{"formula": "amorphous TiO2 with 4.1 OH per nm²", "case": "reaction MoCl5 → MoCl4* + Cl* (with one of the surface's O pulled off it and onto the Mo), 1.46 nm² cell, gas at 10 Pa", "xc": "transition-state theory on HSE06-D3(BJ)//r²SCAN+rVV10", "remark": "r2SCAN+rVV10 missed its lab check on sticking probabilities; a higher saddle may lie on the way; includes a surface proton's move; one patch of a glass that a learned potential made; other bonds change too", "Arrhenius activation energy for reaction from the adsorbed state (250 °C) [eV]": 0.06, "base-10 logarithm of the unimolecular rate constant from the adsorbed state in s⁻¹ at 250 °C": 12.1, "log10 of the forward turnover frequency in s⁻¹ at 250 °C, neglecting the reverse reaction": 4.1}
{"formula": "amorphous SiO2 with 4.1 OH per 100 Å² of surface", "case": "reaction O-H* + HfCp(NMe2)3 → O-Hf(C5H5)(NMe2)2* + HNMe2 (HfCp(NMe2)3 = (cyclopentadienyl)tris(dimethylamido)hafnium) at a full inhibitor layer of butyl(dimethylamino)dimethylsilane (bound by SiMe2(nBu)(NMe2) + H* → SiC6H15* + C2H7N; 2.1 per nm²), less one molecule per cell,, supercell area 1.45 nm², p_gas = 10 Pa", "xc": "transition-state theory on ωB97M-V//r²SCAN+rVV10", "remark": "not checked against measurements; an unconfirmed saddle; one patch of a glass that a learned potential made; the slab has a lower form; with estimated vibrations", "Arrhenius activation energy for reaction from the adsorbed state (250 °C) [eV]": 0.10, "base-10 logarithm of the unimolecular rate constant from the adsorbed state in s⁻¹ at 250 °C": 10.8, "lg(k_rev/s⁻¹), T = 250 °C": 2.4, "log10 of the fraction of impinging molecules that react at 250 °C": 0.0}
{"formula": "pristine Ru(0001)", "case": "reaction Ru(tmm)(CO)3 → Ru(tmm)(CO)2* + CO* (Ru(tmm)(CO)3 = tricarbonyl(trimethylenemethane)ruthenium) at a full inhibitor layer of bis(dimethylamino)dimethylsilane (bound by SiMe2(NMe2)2 → SiC6H17N2* + ½ H2; 1.9 per nm²), less one molecule per cell,, supercell area 1.57 nm², p_gas = 10 Pa", "xc": "transition-state theory on r²SCAN+rVV10", "remark": "not checked against measurements; from a constrained structure, not a true saddle; with estimated vibrations", "Arrhenius activation energy for reaction from the adsorbed state (250 °C) [eV]": 0.12, "log10 A (s⁻¹), reaction from the adsorbed state, 250 °C": 13.1, "base-10 logarithm of the unimolecular rate constant from the adsorbed state in s⁻¹ at 250 °C": 11.9, "lg(k_rev/s⁻¹), T = 250 °C": 10.7, "log10 of the forward turnover frequency in s⁻¹ at 250 °C, neglecting the reverse reaction": 4.2}
{"formula": "a-Si3N4 with 4.3 NH2/nm² and 4.3 NH/nm²", "case": "reaction [C2H3O2]* + Hf(MeCp)2Me2 → Me* + [C2H3O2]Hf(MeCp)2Me (Hf(MeCp)2Me2 = dimethylbis(methylcyclopentadienyl)hafnium) at a full inhibitor layer of acetic acid (bound by AcOH + NH2* → C2H3O2* + NH3; 4.3 per nm²), less one molecule per cell,, supercell area 1.16 nm², p_gas = 10 Pa", "xc": "transition-state theory on optB88-vdW//r²SCAN+rVV10", "remark": "not checked against measurements; crowded by its periodic images; from a constrained structure, not a true saddle; its edge-sharing tetrahedra may be unusually reactive; one patch of a glass that a learned potential made; the slab has a lower form; with estimated vibrations", "Arrhenius activation energy for reaction from the adsorbed state (250 °C) [eV]": 1.78, "base-10 logarithm of the unimolecular rate constant from the adsorbed state in s⁻¹ at 250 °C": -5.2}
{"formula": "amorphous Ta2O5 with 4.7 OH per 100 Å² of surface", "case": "reaction O-H* + MoO2Cl2 → O-MoO2Cl* + HCl at a full inhibitor layer of trimethoxy(propyl)silane (bound by Si(nPr)(OMe)3 + H* → SiC5H13O2* + CH4O; 1.6 per nm²), supercell area 1.27 nm², p_gas = 10 Pa", "xc": "transition-state theory on optB88-vdW//r²SCAN+rVV10", "remark": "not checked against measurements; one patch of a glass that a learned potential made; the slab has a lower form; with estimated vibrations", "Arrhenius activation energy for reaction from the adsorbed state (400 °C) [eV]": 0.66, "base-10 logarithm of the unimolecular rate constant from the adsorbed state in s⁻¹ at 400 °C": 8.3, "lg(k_rev/s⁻¹), T = 400 °C": 10.1, "log10 of the fraction of impinging molecules that react at 400 °C": -2.5}
{"formula": "amorphous HfO2 with 6.7 OH per 100 Å² of surface", "case": "reaction [C4H9S]* + HfCp2Me2 → Me* + [C4H9S]Hf(C5H5)2Me (HfCp2Me2 = bis(cyclopentadienyl)dimethylhafnium) at a full inhibitor layer of butanethiol (bound by BuSH + OH* → C4H9S* + H2O; 3.3 per nm²), supercell area 1.19 nm², p_gas = 10 Pa", "xc": "transition-state theory on ωB97M-V//r²SCAN+rVV10", "remark": "not checked against measurements; an unconfirmed saddle; one patch of a glass that a learned potential made; with estimated vibrations", "Arrhenius activation energy for reaction from the adsorbed state (250 °C) [eV]": 1.22, "base-10 logarithm of the unimolecular rate constant from the adsorbed state in s⁻¹ at 250 °C": -0.6, "lg(k_rev/s⁻¹), T = 250 °C": 10.0, "log10 of the fraction of impinging molecules that react at 250 °C": -11.2}
{"formula": "(110) face of molybdenum with a half monolayer of atomic oxygen adsorbed in threefold hollow positions (2×1 periodicity)", "case": "reaction aniline → NHPh* + H* (by N-H scission, on the surface's metal atoms), supercell area 1.12 nm², p_gas = 10 Pa", "xc": "transition-state theory on r²SCAN+rVV10", "remark": "this method missed its lab check on sticking probabilities", "Arrhenius activation energy for reaction from the adsorbed state (250 °C) [eV]": 0.96, "log10 A (s⁻¹), reaction from the adsorbed state, 250 °C": 12.7, "base-10 logarithm of the unimolecular rate constant from the adsorbed state in s⁻¹ at 250 °C": 3.4, "lg(k_rev/s⁻¹), T = 250 °C": -1.2, "log10 of the fraction of impinging molecules that react at 250 °C": -2.4}
{"formula": "hydroxylated monoclinic ZrO2(-111), with 4.5 bridging OH per nm²", "case": "reaction O-H* + Ru(EtCp)2 → O-Ru(EtCp)* + EtCpH (Ru(EtCp)2 = bis(ethylcyclopentadienyl)ruthenium) at a full inhibitor layer of butanethiol (bound by BuSH + OH* → C4H9S* + H2O; 3.0 per nm²), less one molecule per cell,, 1.33 nm² cell, gas at 10 Pa", "xc": "transition-state theory on optB88-vdW//r²SCAN+rVV10", "remark": "not checked against measurements; from a constrained structure, not a true saddle; with estimated vibrations", "Arrhenius activation energy for reaction from the adsorbed state (250 °C) [eV]": 2.42, "base-10 logarithm of the unimolecular rate constant from the adsorbed state in s⁻¹ at 250 °C": -10.8, "log10 of the fraction of impinging molecules that react at 250 °C": -17.2}
{"formula": "disordered RuO2 layer on Ru(0001), with 3.8 OH per nm² (a model of ruthenium's native oxide)", "case": "reaction [C2H3O2]* + Hf(NMe2)4 → NMe2* + [C2H3O2]Hf(NMe2)3* (Hf(NMe2)4 = tetrakis(dimethylamido)hafnium) at a full inhibitor layer of acetic acid (bound by AcOH + OH* → C2H3O2* + H2O; 3.8 per nm²), 1.57 nm² cell, gas at 10 Pa", "xc": "transition-state theory on rev-vdW-DF2//r²SCAN+rVV10", "remark": "not checked against measurements; from a constrained structure, not a true saddle; its electronic state is in doubt; one patch of a glass that a learned potential made; other bonds change too; with estimated vibrations", "Arrhenius activation energy for reaction from the adsorbed state (250 °C) [eV]": 0.14, "base-10 logarithm of the unimolecular rate constant from the adsorbed state in s⁻¹ at 250 °C": 11.7, "lg(k_rev/s⁻¹), T = 250 °C": 9.0, "log10 of the forward turnover frequency in s⁻¹ at 250 °C, neglecting the reverse reaction": 2.1}
{"formula": "amorphous Al2O3 with 7.2 OH per 100 Å² of surface", "case": "reaction C2H2N3* + H2 → triazole + H* at a full inhibitor layer of 1,2,4-triazole (bound by triazole + OH* → C2H2N3* + H2O; 2.7 per nm²), supercell area 1.11 nm², p_gas = 10 Pa", "xc": "transition-state theory on optB88-vdW//r²SCAN+rVV10", "remark": "r2SCAN+rVV10 missed its lab check on layers' densities and losses; one patch of a glass that a learned potential made; the slab has a lower form", "Arrhenius activation energy for reaction from the adsorbed state (250 °C) [eV]": 2.65, "base-10 logarithm of the unimolecular rate constant from the adsorbed state in s⁻¹ at 250 °C": -13.7, "lg(k_rev/s⁻¹), T = 250 °C": 6.8, "Ea for desorption of the gaseous product (Arrhenius, 250 °C) [eV]": 0.81, "250 °C desorption rate constant of the gaseous product, as log10(k/s⁻¹)": 10.4, "log10 of the fraction of impinging molecules that react at 250 °C": -28.1}
{"formula": "Si(100)-(2×1), with one H on each dimer atom", "case": "reaction BuSH → SBu* + H* (by S-H scission, opening one of the surface's Si-Si bonds; BuSH = butanethiol), 1.18 nm² cell, gas at 10 Pa", "xc": "transition-state theory on optB88-vdW//r²SCAN+rVV10", "remark": "r2SCAN+rVV10 missed its lab check on sticking probabilities", "Arrhenius activation energy for reaction from the adsorbed state (250 °C) [eV]": 1.31, "base-10 logarithm of the unimolecular rate constant from the adsorbed state in s⁻¹ at 250 °C": -0.4, "lg(k_rev/s⁻¹), T = 250 °C": -4.6, "log10 of the fraction of impinging molecules that react at 250 °C": -13.1}
{"formula": "clean TiN(100) surface", "case": "reaction [C2H5O]* + Ru(PhEt)(Et-chd) → [C2H5O]Ru(PhEt)* + Et-chd (Ru(PhEt)(Et-chd) = (1-ethyl-1,4-cyclohexadiene)(ethylbenzene)ruthenium) at a full inhibitor layer of ethanol (bound by EtOH → C2H5O* + ½ H2; 6.7 per nm²), less one molecule per cell,, supercell area 1.78 nm², p_gas = 10 Pa", "xc": "transition-state theory on optB88-vdW//r²SCAN+rVV10", "remark": "not checked against measurements; from a constrained structure, not a true saddle; its electronic state is in doubt; with estimated vibrations", "Arrhenius activation energy for reaction from the adsorbed state (250 °C) [eV]": 4.07, "base-10 logarithm of the unimolecular rate constant from the adsorbed state in s⁻¹ at 250 °C": -25.3}
{"formula": "a-WO3 with 4.1 OH/nm² (W native oxide model)", "case": "reaction [C4H12NSi]H* + HfCl4 → [C4H12NSi]HfCl3* + HCl at a full inhibitor layer of bis(dimethylamino)dimethylsilane (bound by SiMe2(NMe2)2 + 2 H* → SiC4H13N* + C2H7N; 2.0 per nm²), supercell area 1.46 nm², p_gas = 10 Pa", "xc": "transition-state theory on HSE06-D3(BJ)//r²SCAN+rVV10", "remark": "not checked against measurements; from a constrained structure, not a true saddle; one patch of a glass that a learned potential made; other bonds change too; the products lie above the transition state; the reference layer relaxed to a lower form; with estimated vibrations", "Arrhenius activation energy for reaction from the adsorbed state (250 °C) [eV]": 1.08, "base-10 logarithm of the unimolecular rate constant from the adsorbed state in s⁻¹ at 250 °C": 2.7, "log10 of the fraction of impinging molecules that react at 250 °C": -4.7}
{"formula": "Si0.5Ge0.5(100), with OH on each dimer's Si and H on its Ge, on alternate sides of the row", "case": "reaction OH* + aniline → NHPh* + H2O, supercell area 1.22 nm², p_gas = 10 Pa", "xc": "transition-state theory on rev-vdW-DF2//r²SCAN+rVV10", "remark": "this method missed its lab check on sticking probabilities; one random arrangement of the alloy; with estimated vibrations", "Arrhenius activation energy for reaction from the adsorbed state (250 °C) [eV]": 1.43, "base-10 logarithm of the unimolecular rate constant from the adsorbed state in s⁻¹ at 250 °C": -1.8, "lg(k_rev/s⁻¹), T = 250 °C": 1.2, "log10 of the fraction of impinging molecules that react at 250 °C": -13.5}
{"formula": "pristine W(110)", "case": "reaction [C4H10N]* + MoCl5 → Cl* + [C4H10N]MoCl4* at a full inhibitor layer of butylamine (bound by BuNH2 → C4H10N* + ½ H2; 6.1 per nm²), less one molecule per cell,, supercell area 1.48 nm², p_gas = 10 Pa", "xc": "transition-state theory on optB88-vdW//r²SCAN+rVV10", "remark": "not checked against measurements; from a constrained structure, not a true saddle; the adsorbed precursor is ionized, so this holds only at about one per cell; the rate leaves out the wait in a deeper state, so may be far too fast; the top may be a constrained point on the way into the layer; with estimated vibrations", "Arrhenius activation energy for reaction from the adsorbed state (400 °C) [eV]": 0.90, "base-10 logarithm of the unimolecular rate constant from the adsorbed state in s⁻¹ at 400 °C": 5.4}
{"formula": "pristine Cu(111)", "case": "reaction RuO4 → RuO3* + O* at a full inhibitor layer of acetylacetone (enol) (bound by Hacac → C5H7O2* + ½ H2; 2.7 per nm²), less one molecule per cell,, supercell area 1.48 nm², p_gas = 10 Pa", "xc": "transition-state theory on optB88-vdW//r²SCAN+rVV10", "remark": "not checked against measurements; with estimated vibrations", "Arrhenius activation energy for reaction from the adsorbed state (250 °C) [eV]": 0.73, "base-10 logarithm of the unimolecular rate constant from the adsorbed state in s⁻¹ at 250 °C": 6.2, "lg(k_rev/s⁻¹), T = 250 °C": 11.9, "log10 of the forward turnover frequency in s⁻¹ at 250 °C, neglecting the reverse reaction": 4.2}
{"formula": "amorphous Si2N2O with 1.7 NH2, 3.4 OH and 3.4 NH per nm²", "case": "reaction O-H* + SiHCl3 → O-SiHCl2* + HCl, 1.18 nm² cell, gas at 10 Pa", "xc": "transition-state theory on r²SCAN+rVV10", "remark": "this method missed its lab check on sticking probabilities; includes a surface proton's move; its edge-sharing tetrahedra may be unusually reactive; one patch of a glass that a learned potential made; the slab has a lower form", "Arrhenius activation energy for reaction from the adsorbed state (250 °C) [eV]": 0.22, "log10 A (s⁻¹), reaction from the adsorbed state, 250 °C": 12.5, "base-10 logarithm of the unimolecular rate constant from the adsorbed state in s⁻¹ at 250 °C": 10.4}
{"formula": "clean TiC(100) surface", "case": "reaction MoCl5 → MoCl4* + Cl*, supercell area 1.21 nm², p_gas = 10 Pa", "xc": "transition-state theory on optB88-vdW//r²SCAN+rVV10", "remark": "r2SCAN+rVV10 missed its lab check on sticking probabilities", "Arrhenius activation energy for reaction from the adsorbed state (250 °C) [eV]": 0.98, "base-10 logarithm of the unimolecular rate constant from the adsorbed state in s⁻¹ at 250 °C": 3.6, "lg(k_rev/s⁻¹), T = 250 °C": 0.6, "log10 of the forward turnover frequency in s⁻¹ at 250 °C, neglecting the reverse reaction": 3.5}
{"formula": "pristine Co(0001)", "case": "reaction Ru(tmm)(CO)3 → C7H5O3Ru* + H* (by C-H scission; Ru(tmm)(CO)3 = tricarbonyl(trimethylenemethane)ruthenium) at a full inhibitor layer of 3-hexyne (bound by hexyne → C6H9* + ½ H2; 3.4 per nm²), supercell area 1.47 nm², p_gas = 10 Pa", "xc": "transition-state theory on rev-vdW-DF2//r²SCAN+rVV10", "remark": "not checked against measurements; from a constrained structure, not a true saddle; the top may be a constrained point on the way into the layer; with estimated vibrations", "Arrhenius activation energy for reaction from the adsorbed state (250 °C) [eV]": 2.40, "base-10 logarithm of the unimolecular rate constant from the adsorbed state in s⁻¹ at 250 °C": -11.8, "lg(k_rev/s⁻¹), T = 250 °C": 7.9, "log10 of the fraction of impinging molecules that react at 250 °C": -26.5}